DFT results

Q: What does r²SCAN+rVV10 give for La2NTe (Cccm)?
A: The electron density-of-states effective mass is 0.69 mₑ, the conduction band effective density of states Nc at room temperature is 1.4e+19 cm⁻³, the separation between the lowest conduction band and the next one of the same spin is 0.20 eV, the hole effective mass is 0.93 mₑ, the hole density-of-states effective mass is 1.5 mₑ and the effective valence band density of states (300 K) is 4.6e+19 cm⁻³.

Q: What does r2SCAN give for La5Rh2O12 (C2/m, No. 12)?
A: The electron density-of-states effective mass is 18 mₑ, the conduction band effective density of states Nc at room temperature is 1.9e+21 cm⁻³, the separation between the lowest conduction band and the next one of the same spin is 0.00 eV, the hole effective mass is 9.4 mₑ, the hole density-of-states effective mass is 6.1 mₑ and the effective valence band density of states (300 K) is 3.7e+20 cm⁻³.

Task: estimate the r2SCAN result for Na2PaNpO6 (P2_1/c, No. 14).
Answer: electron density-of-states effective mass 25 mₑ, conduction band effective density of states Nc at room temperature 3.2e+21 cm⁻³, separation between the lowest conduction band and the next one of the same spin 0.00 eV, energy separation to the opposite-spin conduction band minimum 0.42 eV, hole effective mass 7.5 mₑ and hole density-of-states effective mass 4.9 mₑ

Task: estimate the r²SCAN+rVV10 result for C12H17ClN3O6 (Fdd2, No. 43).
Answer: electron density-of-states effective mass 6.0 mₑ, conduction band effective density of states Nc at room temperature 3.7e+20 cm⁻³, separation between the lowest conduction band and the next one of the same spin 0.24 eV, hole effective mass 23 mₑ, hole density-of-states effective mass 13 mₑ and effective valence band density of states (300 K) 1.2e+21 cm⁻³

Task: estimate the r²SCAN+rVV10 result for AgCuInGaTe4 (I-4).
Answer: electron density-of-states effective mass 0.070 mₑ, conduction band effective density of states Nc at room temperature 4.6e+17 cm⁻³, splitting between the lowest and second-lowest conduction bands 1.10 eV, hole effective mass 0.47 mₑ, hole density-of-states effective mass 0.63 mₑ and effective valence band density of states (300 K) 1.2e+19 cm⁻³

Q: What does r²SCAN+U give for BaCuCo2F8 (P-1, No. 2)?
A: The electron density-of-states effective mass is 32 mₑ, the conduction band effective density of states Nc at room temperature is 4.6e+21 cm⁻³, the separation between the lowest conduction band and the next one of the same spin is 2.13 eV, the hole effective mass is 21 mₑ, the hole density-of-states effective mass is 18 mₑ and the effective valence band density of states (300 K) is 1.9e+21 cm⁻³.

Task: estimate the r²SCAN+rVV10 result for CsCaIBr2 (I4/mcm, No. 140).
Answer: electron density-of-states effective mass 1.9 mₑ, conduction band effective density of states Nc at room temperature 6.8e+19 cm⁻³, splitting between the lowest and second-lowest conduction bands 0.00 eV, hole effective mass 2.5 mₑ, hole density-of-states effective mass 5.0 mₑ and effective valence band density of states (300 K) 2.8e+20 cm⁻³

Q: What does r²SCAN+rVV10 give for C12H13Cl3N4O (P-1, No. 2)?
A: The electron density-of-states effective mass is 5.8 mₑ, the conduction band effective density of states Nc at room temperature is 3.5e+20 cm⁻³, the splitting between the lowest and second-lowest conduction bands is 0.11 eV, the hole effective mass is 5.8 mₑ, the hole density-of-states effective mass is 8.7 mₑ and the effective valence band density of states (300 K) is 6.5e+20 cm⁻³.